Computed values

Q: What does r²SCAN give for ErRh3Si2 (Imma)?
A: The bulk modulus is 189 GPa.

Task: estimate the r²SCAN result for hexagonal TaTi₂O₂N (P-6m2, No. 187).
Answer: bulk modulus 248 GPa

Q: What does r²SCAN+rVV10 give for Al2SbAs (I-42d)?
A: The bulk modulus is 66 GPa.

Q: What does r²SCAN give for rhombohedral La₂Ga₂Sb (lanthanum gallium antimonide) (R-3m, No. 166)?
A: The bulk modulus is 62 GPa.

Q: What does r²SCAN+rVV10 give for tetragonal InCuGeS₄ (I-4, No. 82)?
A: The bulk modulus is 50 GPa.

Q: What does r²SCAN give for orthorhombic Pt₅Ga₃ intermetallic (Cmmm, No. 65)?
A: The bulk modulus is 212 GPa.

Q: What does r²SCAN give for orthorhombic La₂Au₃Sn₅ intermetallic (Cmc2₁, No. 36)?
A: The bulk modulus is 63 GPa.

Task: estimate the r²SCAN+rVV10 result for rhombohedral Ba₂Bi₂O₇ (barium bismuth oxide) (R-3m, No. 166).
Answer: bulk modulus 113 GPa

Task: estimate the r²SCAN result for tetragonal CdK₂SiO₄ (I-4, No. 82).
Answer: bulk modulus 59 GPa

Task: estimate the r²SCAN result for tetragonal Ti₄CuAu₃ intermetallic (P4mm, No. 99).
Answer: bulk modulus 154 GPa

Q: What does r²SCAN give for hexagonal MnRu₃ intermetallic (P6₃/mmc, No. 194)?
A: The bulk modulus is 235 GPa.

Task: estimate the r²SCAN+U result for trigonal Mn₄Sb₂O₉ (P-3c1, No. 165).
Answer: bulk modulus 154 GPa

Task: estimate the r²SCAN result for Li2Si2O5 (Pbcn).
Answer: bulk modulus 76 GPa

Task: estimate the PBEsol result for orthorhombic Cu₃La₂Sr₄Ba₆O₆N₆ (Fmmm, No. 69).
Answer: bulk modulus 75 GPa

Q: What does r²SCAN+rVV10 give for rhombohedral TlSbTe₂ (R-3m, No. 166)?
A: The bulk modulus is 36 GPa.

Task: estimate the r²SCAN result for trigonal LiInN (lithium indium nitride) (P-3m1, No. 164).
Answer: bulk modulus 93 GPa

Q: What does r²SCAN+rVV10 give for orthorhombic Mg₂₂SnTe₂₄ (magnesium tin telluride) (Amm2, No. 38)?
A: The bulk modulus is 35 GPa.

Q: What does r²SCAN give for triclinic Cu₂Ti₅O₁₁ (copper titanium oxide) (P-1, No. 2)?
A: The bulk modulus is 72 GPa.

Task: estimate the r²SCAN+rVV10 result for trigonal GaZrSe₃ (gallium zirconium selenide) (P-3m1, No. 164).
Answer: bulk modulus 34 GPa

Q: What does r²SCAN+rVV10 give for rhombohedral ordered InTe₀.₂₅Se₀.₇₅ (R-3m, No. 166)?
A: The bulk modulus is 26 GPa.

Q: What does r²SCAN give for Ni2Pt7Zn7Ga2 (Cmmm)?
A: The bulk modulus is 191 GPa.

Q: What does r²SCAN+rVV10 give for orthorhombic Nb₆I₁₃F (Cmc2₁, No. 36)?
A: The bulk modulus is 16 GPa.

Task: estimate the r²SCAN result for orthorhombic Ba₃ZnO (barium zinc oxide) (Pnma, No. 62).
Answer: bulk modulus 31 GPa

Q: What does r²SCAN give for tetragonal NiLaNH₂ (P4/mmm, No. 123)?
A: The bulk modulus is 136 GPa.

Task: estimate the r²SCAN result for Sc2Zr5GeSe14 (P1).
Answer: bulk modulus 39 GPa

Q: What does r²SCAN give for BeCN2 (Pbcm)?
A: The bulk modulus is 111 GPa.

Q: What does r²SCAN give for HfIr (Cmcm)?
A: The bulk modulus is 215 GPa.

Task: estimate the r²SCAN+rVV10 result for rhombohedral LiSc₆RuI₁₂ (lithium scandium ruthenium iodide) (R-3, No. 148).
Answer: bulk modulus 23 GPa

Task: estimate the r²SCAN+rVV10 result for tetragonal Zr₇Ni₈Sn₄Sb₄ (zirconium nickel tin antimonide) (I-4m2, No. 119).
Answer: bulk modulus 127 GPa

Q: What does r²SCAN give for Rh2TiIn (P4/mmm)?
A: The bulk modulus is 191 GPa.

Q: What does r²SCAN+U give for rhombohedral MnHfO₃ (manganese hafnium oxide) (R3c, No. 161)?
A: The bulk modulus is 186 GPa.

Q: What does r²SCAN give for orthorhombic W₄Fe₂O₁₁Te₂ (Cmmm, No. 65)?
A: The bulk modulus is 117 GPa.